DFT results

Task: estimate the r2SCAN+rVV10 result for an unsupported 6-cation-layer (011) slab cleaved from ferroelectric o-ZrO₂ (Pca21) (P along [001], double-sided H₂O adsorption (3 per face) with 1 H⁺ removed at P+ and re-adsorbed at P−, all per 38 Å² cell) (remark: not checked against measurements).
Answer: cation interlayer relaxation Δd_1,2 vs. bulk (counted from the P+ surface) -8.6 %, cation interlayer relaxation Δd_2,3 vs. bulk (counted from the P+ surface) 2.1 %, cation interlayer relaxation Δd_3,4 vs. bulk (counted from the P+ surface) -1.6 % and cation interlayer relaxation Δd_4,5 vs. bulk (counted from the P+ surface) 1.8 %